formula  symmetry  functional  remark  result
trigonal BLuO3  P31, No. 144  DFT-r2SCAN  -  bulk modulus 168 GPa
cubic CaS(100)/monoclinic La2SiO5(10-1) interface  -  r²SCAN+rVV10 with HSE06 band edges  -  valence offset (film less substrate) 1.75 eV; conduction offset (film less substrate) -1.09 eV
cubic YP(100)/cubic MgO(100) stack, lattice match 2  -  r²SCAN+rVV10  this method failed a lab check: work of separation  work of separation 0.735 J/m²
rhombohedral B8Hf2Ti3Zn  R-3m, No. 166  DFT-r2SCAN  -  density 7.55 g/cm³; energy above competing phases 36 meV/atom; cohesive energy 6.50 eV/atom; states at Fermi level 0.14 per eV per atom
orthorhombic C3Ga3Lu2Nb4  Cmcm, No. 63  DFT-r2SCAN  -  formation energy -0.68 eV per atom
Mg2Pd5P2  P4/mmm  DFT-PBEsol  -  shear modulus 52 GPa; Young's modulus 139 GPa
tetragonal BiOCl(001)/hexagonal MoSe2(0001) interface  -  r²SCAN+rVV10 with HSE06 band edges  -  valence offset (film less substrate) -2.89 eV; conduction offset (film less substrate) -0.924 eV
orthorhombic NiSb2(010)/cubic Ge(111) stack, lattice match 4  -  r²SCAN+rVV10  -  shortest distance across 2.52 Å; interface dipole -0.302 eV
CoNi7Si8  P-1  r²SCAN+rVV10  -  work of adhesion to Cu(111) by r2SCAN+rVV10 3.27 J/m²; energy of the interface with Cu(111) by r2SCAN+rVV10 0.91 J/m²; wetting ratio with Cu(111) by r2SCAN+rVV10 0.88
cubic KBr(100)/cubic CaO(100) interface  -  r²SCAN+rVV10 with HSE06 band edges  -  valence offset (film less substrate) -1.13 eV; conduction offset (film less substrate) -0.927 eV
cubic AlHfReTi  F-43m, No. 216  DFT-r2SCAN  -  shear modulus 71 GPa; Young's modulus 187 GPa
tetragonal ZrO2(001)/orthorhombic Sr2SnS4(100) stack, lattice match 2  -  r²SCAN+rVV10  -  work of separation 0.718 J/m²; shortest distance across 2.40 Å; interface dipole 1.02 eV
cubic FeCo(110)/cubic MgAl2O4(110) stack  -  r²SCAN+rVV10  -  shortest distance across 1.85 Å; interface dipole 0.516 eV
P63/mmc BN(0001) on Fm-3m CeO2(111), fit 2  -  r²SCAN+rVV10  -  work of separation 0.412 J/m²; shortest distance across 1.53 Å; interface dipole 0.564 eV
L21 AlCo2Fe  -  DFT-r2SCAN  -  bulk modulus 205 GPa
cubic NaCl(100)/rhombohedral Ba2NF(10-14) stack  -  r²SCAN+rVV10  -  work of separation 0.544 J/m²; shortest distance across 2.79 Å; interface dipole 0.625 eV
In0.625Al0.0625Ga0.3125As/InxAl1−xP (x = 0.5625) heterojunction (substrate: InP(001))  -  HSE06 + spin-orbit coupling  -  hole barrier from the first layer into the second 0.522 eV; theoretical first layer's gap 0.630 eV
WSi2 on InAlAs2(001)  -  DFT-r2SCAN  -  interface energy 1.69 J/m²
tetragonal ZrAl3(101)/hexagonal Ti3Al(10-10) stack  -  r²SCAN+rVV10  -  work of separation 3.40 J/m²; shortest distance across 2.50 Å; contact potential 0.830 eV
orthorhombic La3O12Ti4  Pnma, No. 62  DFT-r2SCAN  -  formation energy -3.58 eV per atom
Hf(0001) in contact with Ti2N(110)  -  r²SCAN+rVV10  -  work of separation 3.57 J/m²; work of adhesion (at most twice the metal's surface energy) 3.57 J/m²; contact angle 49.6 degrees; spacing 1.75 Å
hexagonal Ti(10-10)/hexagonal BN(0001) stack, lattice match 2  -  r²SCAN+rVV10  this method failed a lab check: work of separation  work of separation 0.776 J/m²
tetragonal Ga2GeP4Zn(110) surface  P-42m, No. 111  DFT-r2SCAN  -  surface energy 0.89 J/m²
tetragonal ZnF2(100)/monoclinic MgWO4(010) stack, lattice match 2  -  r²SCAN+rVV10  -  work of separation 0.778 J/m²; shortest distance across 1.97 Å; interface dipole 0.676 eV